With r²SCAN, we obtain for monoclinic InSc3N4 (C2/c, no. 15) ((001)-plane biaxial strain: +3%) a longest distance from N to its first shell of neighbours of 2.369 Å and a strain normal to the (001) plane of -1.355 %.

With optB88-vdW, we obtain for tetragonal MgSiBi2 (P4/mmm, no. 123) a volume of 26.6 Å³ per atom.

With DFT-LDA, we obtain for hexagonal ScRbTe2 (P63/mmc, no. 194) a hole mass (harmonic mean over directions) of 0.291 m_e.

With GGA-PBEsol, we obtain for PbGeTe6 (P4/mmm) (+2.4% biaxial strain in the (110) plane, other dimensions held) a density of states within about 0.2 eV of the Fermi level of 0.410 states/eV per atom and a mean in-plane stress, positive in tension of 2.392 GPa.

With MS0, we obtain for triclinic Ni8Pt2FeMn5 (P-1, no. 2) ((001)-plane biaxial strain: -3%) a magnetic moment of 1.57 μB per atom.

Calculations on cubic Ni3CoSe4 (P-43m, no. 215) with DFT-LDA yield a density of states within about 0.2 eV of the Fermi level of 0.842 states/eV per atom, a spin polarisation near the Fermi level of 19.41 %, a shear modulus (Hill average) of 22.45 GPa, a Young's modulus (Hill average) of 58.91 GPa, an elastic constant C11 of 84.80 GPa and an elastic constant C12 of 35.97 GPa.

Calculations on tetragonal CHN (I4mm) (at 4 GPa) with rev-vdW-DF2 (remark: doubtful) yield a hole mass (harmonic mean over directions) of 1.915 m_e.

With TPSSh, we obtain for monoclinic InTlK2Sb2 (Cm, no. 8) (in the K2AlInSb2 lattice) a calculated smallest direct gap of 0.850 eV.

With GGA-PBEsol, we obtain for hexagonal InLa6Ge2 (P-62m, no. 189) an elastic constant C33 of 64.33 GPa, an elastic constant C44 of 22.30 GPa, a Poisson's ratio (Hill average) of 0.347, a longitudinal speed of sound in a polycrystal of 3.312 km/s, a transverse speed of sound in a polycrystal of 1.603 km/s and an elastic Debye temperature of 174.0 K.

Calculations on rhombohedral ScLuCs2S4 (R-3m, no. 166) with HSE yield a volume of 26.9 Å³ per atom.

With SOGGA, we obtain for a nanosheet of NpSeO5 a largest spin moment on one atom of 1.099 μB.

With GGA-PBEsol, we obtain for hexagonal NbCsCl3 (P63/mmc, no. 194) a formation energy of -1.48 eV per atom.

With HSE, we obtain for tetragonal Cr2SmSi2 (I4/mmm, no. 139) (remark: doubtful: the run may have ended in a false, metastable or unconverged electronic or spin state) a density of states within about 0.2 eV of the Fermi level of 0.439 states/eV per atom and a spin polarisation near the Fermi level of 41.63 %.

Calculations on C20H20F6O4PS12 (P-1) (-1.5% uniaxial strain along [010]) with r²SCAN+D4 yield a density of states within about 0.4 eV of the Fermi level of 0.068 states/eV per atom.

Calculations on trigonal In3Cu4Ni4Pd (P3m1, no. 156) (at 9 gigapascals) with HSE yield a volume of 13.0 Å³ per atom.

Calculations on tetragonal CuNi2Ru3 (P4mm, no. 99) with BEEF-vdW yield a volume of 12.9 Å³ per atom.

Calculations on orthorhombic AuAgTa3 (Fmm2, no. 42) (Fmm2-type ordering) with PET-OMAD-S (machine-learned potential) yield a volume of 17.2 Å³ per atom.

Calculations on cubic Ni7W (Fm-3m, no. 225) (uniaxial strain ∥ [111]: +2.4%) with HSE yield a calculated band gap of 0.00 eV.

Calculations on CrFe4Rh (F-43m) (+1.5% biaxial strain in the (001) plane) with GGA-PBEsol (remark: doubtful) yield a volume of 11.7 Å³ per atom.

Calculations on orthorhombic RhIr2Nb (Cmcm, no. 63) with GGA-PBEsol yield a density of 16.63 g/cm³, a mean distance to the nearest neighbour of 2.713 Å, a lattice constant a of 5.507 Å, a lattice constant b of 9.519 Å, a lattice constant c of 4.421 Å and a mean distance from the Rh site to its 12 nearest neighbours of 2.734 Å.

With GGA-PBEsol, we obtain for orthorhombic CuBiBaSe3 (Cmcm, no. 63) (remark: doubtful) a hole mass (harmonic mean over directions) of 1.220 m_e.

Calculations on Tl2ZnF4 (I4/mmm) (+2% biaxial strain in the (001) plane, other dimensions held) with HSE06+BSE yield a median energy of the optical transitions of 6.620 eV.

Calculations on Mg2HfGeO6 (R3) (+3.6% uniaxial strain along [0001], other dimensions held) with PET-MAD-S 1.6+D3(BJ) (machine-learned potential) yield an energy relative to the unstrained cell of 10.63 meV/atom and a uniaxial stress, positive in tension of 8.743 GPa.

Calculations on tetragonal FeMn2Si (I4/mmm, no. 139) with DFT-LDA (remark: without LO-TO splitting) yield a highest zone-center phonon of 387 cm⁻¹.